DFT results

Q: What does PBEsol+DMFT give for B2 FeCo?
A: The largest persistent d-electron local moment in the paramagnet is 2.323 μB and the largest instantaneous d-shell magnetic moment is 2.622 μB.

Task: estimate the r2SCAN result for Hf₄GaSn intermetallic (P4/mcc, #124) (1 + 1 superlattice) (remark: doubtful: two programs disagree under PBEsol).
Answer: density 12.02 g cm⁻³

Q: What does rMS-RPBEl give for Hf₃Ti₃Al₂ intermetallic (Pmm2, #25) (1 + 1 superlattice) (remark: doubtful: it includes the strain energy of another functional's geometry)?
A: The formation energy from the elements is -0.21 eV atom⁻¹.

Task: estimate the PBEsol result for MoPd3 (I4/mmm).
Answer: mean atomic volume 14.5 Å³/atom